Computed values

TaNbCo2Si2 (P-4m2); MACE-MPA-0 (machine-learned potential); Hill-averaged shear modulus GH 71.02 GPa; Hill-averaged Young's modulus 190.4 GPa; C11 295.5 GPa; C12 153.0 GPa; C13 149.1 GPa; C33 298.4 GPa
Ta3NbCo4Ge4 (P-43m); SevenNet-0 (machine-learned potential); Hill-averaged shear modulus GH 26.35 GPa; Hill-averaged Young's modulus 74.62 GPa; maximum zone-centre vibrational frequency of the computational cell 231.6 cm⁻¹; mixing energy relative to NbCoGe and TaCoGe in the F-43m structure -1.909 meV/atom; Poisson's ratio from the Hill-averaged bulk and shear moduli 0.416; polycrystalline longitudinal sound velocity 4.254 km/s
FeNiCu2 (I-4m2); MACE-MPA-0 (machine-learned potential); Hill-averaged shear modulus GH 70.92 GPa; Hill-averaged Young's modulus 186.7 GPa; C11 212.1 GPa; C12 134.2 GPa; C13 149.3 GPa; C33 239.5 GPa
Ti2Ni2GeSi (P4mm); MACE-MPA-0 (machine-learned potential); Hill-averaged shear modulus GH 66.00 GPa; Hill-averaged Young's modulus 173.6 GPa; C11 206.5 GPa; C12 123.7 GPa; C13 133.3 GPa; C33 213.7 GPa
MnCo2Pb3 (Cmmm); SevenNet-l3i5 (machine-learned potential); Hill-averaged shear modulus GH 30.76 GPa; Hill-averaged Young's modulus 82.61 GPa; Poisson's ratio from the Hill-averaged bulk and shear moduli 0.343; polycrystalline longitudinal sound velocity 3.404 km/s; transverse acoustic velocity vT in polycrystalline form 1.666 km/s; θD^el 205.8 K
Cs4Sr4AsPBi2 (I4mm); MACE-MPA-0 (machine-learned potential); Hill-averaged shear modulus GH 7.99 GPa; Hill-averaged Young's modulus 20.66 GPa; maximum zone-centre vibrational frequency of the computational cell 174.7 cm⁻¹; Poisson's ratio from the Hill-averaged bulk and shear moduli 0.292; polycrystalline longitudinal sound velocity 2.502 km/s; transverse acoustic velocity vT in polycrystalline form 1.356 km/s
CaSnTe2 (R-3m); PET-MAD-S 1.6 (machine-learned potential); Hill-averaged shear modulus GH 25.61 GPa; Hill-averaged Young's modulus 63.02 GPa; C11 68.49 GPa; C12 17.98 GPa; C13 28.02 GPa; C33 66.11 GPa
ZnCd3SeTe3 (R3m); SevenNet-0 (machine-learned potential); Hill-averaged shear modulus GH 9.28 GPa; Hill-averaged Young's modulus 25.52 GPa; C11 43.64 GPa; C12 26.19 GPa; C13 27.42 GPa; C33 62.91 GPa